First-principles data

tetragonal CsPb2Cl5, p-type conduction; r2SCAN+SOC; S at carrier concentration 1e+18 cm⁻³ and T = 300 K 758 μV/K; S at carrier concentration 1e+19 cm⁻³ and T = 300 K 559 μV/K; S at carrier concentration 1e+20 cm⁻³ and T = 300 K 361 μV/K; S at carrier concentration 1e+21 cm⁻³ and T = 300 K 166 μV/K
ZnAlAsSe (space group R3m); r²SCAN; elastic stiffness constant C11 128 GPa; elastic stiffness constant C12 44.7 GPa; elastic stiffness constant C13 36.9 GPa; elastic stiffness constant C33 138 GPa; elastic stiffness constant C44 32.8 GPa; elastic stiffness constant C14 -11.8 GPa
YScSe3 (space group Pnma); r²SCAN; per-axis rms displacement of Y atoms from equilibrium at 298 K 0.112 Å; per-axis rms displacement of Sc atoms from equilibrium at 298 K 0.094 Å; per-axis rms displacement of Se atoms from equilibrium at 298 K 0.102 Å
CsLiMoO4 (space group F-43m), p-type conduction; r2SCAN+SOC; S at carrier concentration 1e+18 cm⁻³ and T = 600 K 865 μV/K; S at carrier concentration 1e+19 cm⁻³ and T = 600 K 667 μV/K; S at carrier concentration 1e+20 cm⁻³ and T = 600 K 468 μV/K; S at carrier concentration 1e+21 cm⁻³ and T = 600 K 269 μV/K
Ba3MgSi2O8 (space group P-3); r²SCAN; root-mean-square displacement of barium along the c axis at 298 K 0.084 Å; root-mean-square displacement of barium perpendicular to the c axis at 298 K 0.095 Å; root-mean-square displacement of magnesium along the c axis at 298 K 0.084 Å; root-mean-square displacement of magnesium perpendicular to the c axis at 298 K 0.077 Å; root-mean-square displacement of silicon along the c axis at 298 K 0.067 Å; root-mean-square displacement of silicon perpendicular to the c axis at 298 K 0.069 Å
AlVO4 (space group C2/m); r²SCAN; pressure coefficient of the highest-frequency mode 3.8 cm-1/GPa; −∂ln ν/∂ln V for the topmost phonon mode 0.66; lowest Grüneisen parameter among modes from 50 cm-1 upward -0.38; B 169 GPa
Ca2CuZn2P3 (space group P6_3/mmc), at a temperature of 300 K; r²SCAN; lattice thermal conductivity along the a axis 6.6 W m-1 K-1; κL along b 6.6 W m-1 K-1; c-axis lattice thermal conductivity 3.4 W m-1 K-1
La2SnO2S3 (space group Pnma), at a temperature of 300 K; r²SCAN; median mean free path (MFP) of heat-conducting phonons 20 nm; κ-weighted median phonon speed 2.4 km s⁻¹; median lifetime of heat-carrying phonons 8.7 ps
LaIrO3 (space group Pnma), n-type conduction; HSE06+SOC; S at carrier concentration 1e+18 cm⁻³ and T = 300 K -616 μV/K; S at carrier concentration 1e+19 cm⁻³ and T = 300 K -419 μV/K; S at carrier concentration 1e+20 cm⁻³ and T = 300 K -233 μV/K; S at carrier concentration 1e+21 cm⁻³ and T = 300 K -100 μV/K
In2BiAs (space group I-42d); r2SCAN+rVV10; vibrational contribution to the free energy at 50 K 20 meV/atom; vibrational contribution to the free energy at 100 K 12 meV/atom; vibrational contribution to the free energy at 200 K -17 meV/atom; vibrational contribution to the free energy at 298 K -57 meV/atom; vibrational contribution to the free energy at 600 K -226 meV/atom; vibrational contribution to the free energy at 1000 K -510 meV/atom
Ag2MgSiTe4 (space group I-42m); r2SCAN+rVV10; mean onsite force constant of the silver atoms 56 N/m; mean onsite force constant of the magnesium atoms 68 N/m; mean onsite force constant of the silicon atoms 172 N/m; mean onsite force constant of the tellurium atoms 115 N/m
Fe3Co4Al (space group P4/mmm); r²SCAN; linear thermal expansion coefficient αa at 300 K 8.4 ×10⁻⁶ K⁻¹; αb (300 K) 8.4 ×10⁻⁶ K⁻¹; αc(300 K) 8.7 ×10⁻⁶ K⁻¹
Ga2Se2S (space group Cc); r²SCAN (remark: signs depend on the cell's orientation); electro-optic coefficient r33 3.32 pm/V; electro-optic coefficient r13 -3.07 pm/V; electro-optic coefficient r51 -1.82 pm/V; electro-optic coefficient r42 -1.80 pm/V; electro-optic coefficient r11 1.56 pm/V; electro-optic coefficient r53 0.97 pm/V
diaboleite (Pb2Cu(OH)4Cl2); r2SCAN+rVV10; root-mean-square displacement of lead along the c axis at 298 K 0.122 Å; root-mean-square displacement of lead perpendicular to the c axis at 298 K 0.108 Å; root-mean-square displacement of copper along the c axis at 298 K 0.119 Å; root-mean-square displacement of copper perpendicular to the c axis at 298 K 0.099 Å; root-mean-square displacement of oxygen along the c axis at 298 K 0.133 Å; root-mean-square displacement of oxygen perpendicular to the c axis at 298 K 0.108 Å
AgBO2 (space group I-42d), at a temperature of 300 K; r²SCAN; cutoff frequency for 50% of the phonon heat transport in 100 nm grains 212 cm-1; cutoff frequency for 90% of the phonon heat transport in 100 nm grains 456 cm-1
Ba3WO6 (space group C2/m), n-type conduction; r2SCAN+SOC; S at carrier concentration 1e+18 cm⁻³ and T = 900 K -684 μV/K; S at carrier concentration 1e+19 cm⁻³ and T = 900 K -487 μV/K; S at carrier concentration 1e+20 cm⁻³ and T = 900 K -296 μV/K; S at carrier concentration 1e+21 cm⁻³ and T = 900 K -135 μV/K